{"formula": "Ge–Ge bond oxidation by H2O2 in water (Ge(GeH3)(SiH3)(OH)-GeH3 cluster model of SiGe)", "case": "microsolvated by 3 additional H2O, c(etchant) = 1 mol/L, oxidation in multiple steps", "xc": "ωB97M-V/SMD//B3LYP-D4", "remark": "this method missed its lab check; the change with temperature is unreliable; ωB97M-V's barriers for Ge and SiGe are far above those from measured etch rates", "Gibbs energy barrier at 80 °C (largest rise from the reactants or any minimum reached first) [kJ/mol]": 164.1, "log10 of the Eyring rate per bond in s⁻¹ (80 °C, 1 mol/L of etchant)": -11.4}
{"formula": "the aqueous oxidation of the Si-Si bond of Si(OSiH3)(SiH3)2-SiH3 (a cluster model of silicon under its native oxide) by peracetic acid", "case": "3 further explicit waters, etchant at 1 mol/L, multistep oxidation", "xc": "ωB97M-V/SMD//B3LYP-D4", "remark": "this method missed its lab check; the change with temperature is unreliable", "Gibbs energy barrier at 80 °C (largest rise from the reactants or any minimum reached first) [kJ/mol]": 107.4, "log10 of the Eyring rate per bond in s⁻¹ (80 °C, 1 mol/L of etchant)": -3.0}
{"formula": "attack of aqueous HO2⁻ on the Si model cluster Si(OH)3-SiH3 that splits the Si–Si bond while preserving the anion's O–O linkage", "case": "1 M etchant, 3 more waters treated explicitly, associative channel", "xc": "ωB97M-V/SMD//B3LYP-D4", "remark": "this method missed its lab check; the change with temperature is unreliable", "Gibbs energy barrier at 80 °C (largest rise from the reactants or any minimum reached first) [kJ/mol]": 41.8, "log10 of the Eyring rate per bond in s⁻¹ (80 °C, 1 mol/L of etchant)": 6.7}
{"formula": "aqueous reaction of the HF2⁻ ion with B(OH)2-OSi(OH)3 (a model cluster for borosilicate glass) that breaks the B–O bond", "case": "1 M etchant, 3 more waters treated explicitly, associative channel", "xc": "ωB97M-V/SMD//B3LYP-D4", "remark": "this method missed its lab check; the change with temperature is unreliable; a lower path may exist", "Gibbs energy barrier at 80 °C (largest rise from the reactants or any minimum reached first) [kJ/mol]": 44.3, "log10 of the Eyring rate per bond in s⁻¹ (80 °C, 1 mol/L of etchant)": 6.3}
{"formula": "aq. H2O2 oxidation of Ga(OH)2(H2O)-SbH2 (Ga-Sb bond, GaSb cluster model)", "case": "microsolvated by 3 additional H2O, c(etchant) = 1 mol/L, oxidation in multiple steps", "xc": "ωB97M-V/SMD//B3LYP-D4", "remark": "this method missed its lab check; the change with temperature is unreliable; B3LYP-D4 and ωB97M-V disagree, so the saddle may be misplaced; probably too high, as this functional overestimates saddles with a long O-O bond; the metal has fewer neighbors than in many solids, so may react far more easily than its film; the metal may hold too few waters; ωB97M-V's barriers on metals are below measured ones", "Gibbs energy barrier at 80 °C (largest rise from the reactants or any minimum reached first) [kJ/mol]": 120.5, "log10 of the Eyring rate per bond in s⁻¹ (80 °C, 1 mol/L of etchant)": -5.0}
{"formula": "the aqueous cleavage of the Si-H bond of Si(GeH3)3-H (a cluster model of SiGe) by F⁻", "case": "3 further explicit waters, etchant at 1 mol/L, associative path", "xc": "ωB97M-V/SMD//B3LYP-D4", "remark": "this method missed its lab check; the change with temperature is unreliable", "Gibbs energy barrier at 80 °C (largest rise from the reactants or any minimum reached first) [kJ/mol]": 139.0, "log10 of the Eyring rate per bond in s⁻¹ (80 °C, 1 mol/L of etchant)": -7.7}
{"formula": "the aqueous cleavage of the Si-Ge bond of Si(GeH3)F2-GeH3 (a cluster model of SiGe) by F⁻", "case": "3 further explicit waters, etchant at 1 mol/L, associative path", "xc": "ωB97M-V/SMD//B3LYP-D4", "remark": "this method missed its lab check; the change with temperature is unreliable; ωB97M-V's barriers for Ge and SiGe are far above those from measured etch rates", "Gibbs energy barrier at 80 °C (largest rise from the reactants or any minimum reached first) [kJ/mol]": 43.4, "log10 of the Eyring rate per bond in s⁻¹ (80 °C, 1 mol/L of etchant)": 6.5}
{"formula": "cleavage of the Si-O bond in the hydrogen silsesquioxane model cluster SiH(OSiH3)2-OSiH3 by aqueous HF", "case": "1 M etchant, 3 more waters treated explicitly, associative channel", "xc": "ωB97M-V/SMD//B3LYP-D4", "remark": "this method missed its lab check; the change with temperature is unreliable", "Gibbs energy barrier at 80 °C (largest rise from the reactants or any minimum reached first) [kJ/mol]": 71.2, "log10 of the Eyring rate per bond in s⁻¹ (80 °C, 1 mol/L of etchant)": 2.3}
{"formula": "aqueous-phase Si–H scission of SiH3-H by the HF2⁻ ion", "case": "1 M etchant, 3 more waters treated explicitly, associative channel", "xc": "ωB97M-V/SMD//B3LYP-D4", "remark": "this method missed its lab check; the change with temperature is unreliable", "Gibbs energy barrier at 80 °C (largest rise from the reactants or any minimum reached first) [kJ/mol]": 76.6, "log10 of the Eyring rate per bond in s⁻¹ (80 °C, 1 mol/L of etchant)": 1.5}
{"formula": "the aqueous cleavage of the B-N bond of B(NH2)(OH)-NHB(NH2)2 (a cluster model of boron nitride) by F⁻", "case": "3 further explicit waters, etchant at 1 mol/L, associative path", "xc": "ωB97M-V/SMD//B3LYP-D4", "remark": "this method missed its lab check; the change with temperature is unreliable", "Gibbs energy barrier at 80 °C (largest rise from the reactants or any minimum reached first) [kJ/mol]": 104.7, "log10 of the Eyring rate per bond in s⁻¹ (80 °C, 1 mol/L of etchant)": -2.6}
{"formula": "aqueous cleavage of the Si-O bond of Si(CH3)3-OSi(OH)3 (a cluster model of a silylated oxide or low-k film) by H2O2 (keeping its O-O bond)", "case": "1 M etchant, 3 more waters treated explicitly, associative channel", "xc": "ωB97M-V/SMD//B3LYP-D4", "remark": "this method missed its lab check; the change with temperature is unreliable", "Gibbs energy barrier at 80 °C (largest rise from the reactants or any minimum reached first) [kJ/mol]": 148.6, "log10 of the Eyring rate per bond in s⁻¹ (80 °C, 1 mol/L of etchant)": -9.1}
{"formula": "aqueous cleavage of the Si-C bond of Si(OH)3-C≡CH (a cluster model of a low-k film, as made or after a plasma) by water", "case": "associative pathway in pure water, 3 extra explicit H2O", "xc": "ωB97M-V/SMD//B3LYP-D4", "remark": "this method missed its lab check; the change with temperature is unreliable", "Gibbs energy barrier at 80 °C (largest rise from the reactants or any minimum reached first) [kJ/mol]": 112.0, "log10 of the Eyring rate per bond in s⁻¹ (80 °C, in pure water)": -3.7, "Gibbs energy barrier at 160 °C (largest rise from the reactants or any minimum reached first) [kJ/mol]": 126.9, "log10 of the Eyring rate per bond in s⁻¹ (160 °C, in pure water)": -2.3}
{"formula": "the aqueous cleavage of the Si-N bond of Si(NHSiH3)(OH)2-NHSiH3 (a cluster model of silicon nitride) by F⁻", "case": "3 further explicit waters, etchant at 1 mol/L, associative path", "xc": "ωB97M-V/SMD//B3LYP-D4", "remark": "this method missed its lab check; the change with temperature is unreliable; ωB97M-V's Si-N barriers are far below those from measured etch rates", "Gibbs energy barrier at 80 °C (largest rise from the reactants or any minimum reached first) [kJ/mol]": 77.9, "log10 of the Eyring rate per bond in s⁻¹ (80 °C, 1 mol/L of etchant)": 1.3}
{"formula": "rupture of the Ga–N bond of Ga(OH)2(H2O)-NHGa(OH)2(H2O) (a molecular model of GaN) on attack by acetic acid in water", "case": "microsolvated by 3 extra waters, 1 mol/L etchant, metal binds the entering ligand first", "xc": "ωB97M-V/SMD//B3LYP-D4", "remark": "this method missed its lab check; the change with temperature is unreliable; the metal has fewer neighbors than in many solids, so may react far more easily than its film; the metal may hold too few waters; ωB97M-V's barriers on metals are below measured ones; forms with a further bridge, which can be much lower, were left out", "Gibbs energy barrier at 80 °C (largest rise from the reactants or any minimum reached first) [kJ/mol]": 48.7, "log10 of the Eyring rate per bond in s⁻¹ (80 °C, 1 mol/L of etchant)": 5.7}
{"formula": "H3PO4-assisted hydrolysis of the Si–N bond in the SiCN cluster model Si(OH)3-N(CH3)2 in aqueous solution", "case": "1 M etchant, 3 more waters treated explicitly, associative channel", "xc": "ωB97M-V/SMD//B3LYP-D4", "remark": "this method missed its lab check; the change with temperature is unreliable; ωB97M-V's Si-N barriers are far below those from measured etch rates", "Gibbs energy barrier at 80 °C (largest rise from the reactants or any minimum reached first, even off the path) [kJ/mol]": 32.9, "log10 of the Eyring rate per bond in s⁻¹ (80 °C, 1 mol/L of etchant)": 8.0, "Gibbs energy barrier at 160 °C (largest rise from the reactants or any minimum reached first, even off the path) [kJ/mol]": 33.6, "log10 of the Eyring rate per bond in s⁻¹ (160 °C, 1 mol/L of etchant)": 8.9}
{"formula": "aq. H2O2 oxidation of GeH(SiH3)2-SiH3 (Ge-Si bond, SiGe cluster model)", "case": "3 extra explicit waters, c(etchant) = 1 mol/L, oxidation in one step", "xc": "ωB97M-V/SMD//B3LYP-D4", "remark": "this method missed its lab check; the change with temperature is unreliable; ωB97M-V's barriers for Ge and SiGe are far above those from measured etch rates", "Gibbs energy barrier at 80 °C (largest rise from the reactants or any minimum reached first) [kJ/mol]": 140.4, "log10 of the Eyring rate per bond in s⁻¹ (80 °C, 1 mol/L of etchant)": -7.9}
{"formula": "Ga-P bond breaking by H2O in the water-solvated Ga(OH)2(H2O)-PH2 cluster model of GaP", "case": "microsolvated by 3 additional waters, hydrolysis in pure water", "xc": "ωB97M-V/SMD//B3LYP-D4", "remark": "this method missed its lab check; the change with temperature is unreliable; the metal has fewer neighbors than in many solids, so may react far more easily than its film; the metal may hold too few waters; ωB97M-V's barriers on metals are below measured ones", "Gibbs energy barrier at 80 °C (largest rise from the reactants or any minimum reached first) [kJ/mol]": 76.8, "log10 of the Eyring rate per bond in s⁻¹ (80 °C, in pure water)": 1.5, "Gibbs energy barrier at 160 °C (largest rise from the reactants or any minimum reached first) [kJ/mol]": 91.8, "log10 of the Eyring rate per bond in s⁻¹ (160 °C, in pure water)": 1.9}
{"formula": "Si-H bond cleavage in Si(GeH3)(OH)2-H (SiGe cluster model) by aqueous HF2⁻", "case": "1 M etchant, 3 more waters treated explicitly, associative channel", "xc": "ωB97M-V/SMD//B3LYP-D4", "remark": "this method missed its lab check; the change with temperature is unreliable", "Gibbs energy barrier at 80 °C (largest rise from the reactants or any minimum reached first) [kJ/mol]": 64.7, "log10 of the Eyring rate per bond in s⁻¹ (80 °C, 1 mol/L of etchant)": 3.3}
{"formula": "the aqueous cleavage of the Ge-Ge bond of GeH2(GeH3)-GeH3 (a cluster model of germanium) by HF with HCl", "case": "3 further explicit waters, etchant at 1 mol/L, its parts already together, direct path with no adduct", "xc": "ωB97M-V/SMD//B3LYP-D4", "remark": "this method missed its lab check; the change with temperature is unreliable; ωB97M-V's barriers for Ge and SiGe are far above those from measured etch rates", "Gibbs energy barrier at 80 °C (largest rise from the reactants or any minimum reached first) [kJ/mol]": 171.3, "log10 of the Eyring rate per bond in s⁻¹ (80 °C, 1 mol/L of preassociated etchant)": -12.5}
{"formula": "aqueous cleavage of the Si-O bond of SiF3-OB(OH)3⁻ (a cluster model of borosilicate glass) by acid hydrolysis with H3O⁺", "case": "1 M etchant, 3 more waters treated explicitly, associative channel", "xc": "ωB97M-V/SMD//B3LYP-D4", "remark": "this method missed its lab check; the change with temperature is unreliable", "Gibbs energy barrier at 80 °C (largest rise from the reactants or any minimum reached first) [kJ/mol]": 33.3, "log10 of the Eyring rate per bond in s⁻¹ (80 °C, 1 mol/L of etchant)": 7.9, "Gibbs energy barrier at 160 °C (largest rise from the reactants or any minimum reached first) [kJ/mol]": 51.1, "log10 of the Eyring rate per bond in s⁻¹ (160 °C, 1 mol/L of etchant)": 6.8}
{"formula": "aqueous oxidation of the Si-Si bond of Si(OH)F-Si on an edge of a ten-atom cage cut from silicon and capped with H, as on a (100) face (a cluster model of silicon) by peracetic acid", "case": "microsolvated by 3 additional H2O, c(etchant) = 1 mol/L, oxidation in multiple steps", "xc": "ωB97M-V/SMD//B3LYP-D4", "remark": "this method missed its lab check; the change with temperature is unreliable", "Gibbs energy barrier at 80 °C (largest rise from the reactants or any minimum reached first) [kJ/mol]": 79.4, "log10 of the Eyring rate per bond in s⁻¹ (80 °C, 1 mol/L of etchant)": 1.1}
{"formula": "splitting of the Si–Si bond of the Si model cluster SiH3-SiH3 on reaction with the H2F3⁻ anion under aqueous conditions", "case": "1 M etchant, 3 more waters treated explicitly, associative channel", "xc": "ωB97M-V/SMD//B3LYP-D4", "remark": "this method missed its lab check; the change with temperature is unreliable", "Gibbs energy barrier at 80 °C (largest rise from the reactants or any minimum reached first) [kJ/mol]": 98.6, "log10 of the Eyring rate per bond in s⁻¹ (80 °C, 1 mol/L of etchant)": -1.7}
{"formula": "aqueous cleavage of the Si-Si bond of Si(SiH3)(PH2)(OH)-SiH3 (a cluster model of silicon with phosphorus) by water", "case": "associative pathway in pure water, 3 extra explicit H2O", "xc": "ωB97M-V/SMD//B3LYP-D4", "remark": "this method missed its lab check; the change with temperature is unreliable", "Gibbs energy barrier at 80 °C (largest rise from the reactants or any minimum reached first) [kJ/mol]": 118.7, "log10 of the Eyring rate per bond in s⁻¹ (80 °C, in pure water)": -4.7, "Gibbs energy barrier at 160 °C (largest rise from the reactants or any minimum reached first) [kJ/mol]": 133.0, "log10 of the Eyring rate per bond in s⁻¹ (160 °C, in pure water)": -3.1}
{"formula": "combined attack of HF and H3O⁺ on a GaF2(H2O)-OGa(OH)2(H2O) cluster representing Ga2O3 with Ga–O bond rupture in aqueous medium", "case": "reactants plus 3 explicit H2O, preformed etchant complex conc. 1 M, incoming group attaches to the metal first", "xc": "ωB97M-V/SMD//B3LYP-D4", "remark": "this method missed its lab check; the change with temperature is unreliable; the metal has fewer neighbors than in many solids, so may react far more easily than its film; the metal may hold too few waters; ωB97M-V's barriers on metals are below measured ones; forms with a further bridge, which can be much lower, were left out", "Gibbs energy barrier at 80 °C (largest rise from the reactants or any minimum reached first) [kJ/mol]": 40.3, "log10 of the Eyring rate per bond in s⁻¹ (80 °C, 1 mol/L of preassociated etchant)": 6.9}